When C substituting for P (site 4 of 4) in P in Amm2 (1 in 24) is calculated with DFT (LDA), the theoretical gap between filled and empty levels is 0.000 eV.
We ran DFT (r2SCAN) on a neutral Al monovacancy in ScAl2P3 in P-6m2 (cell size N_atoms = 24) and found that its mean outward shift of the defect site's first shell of neighbours is -0.010 Å and its largest shift of a host atom is 0.192 Å.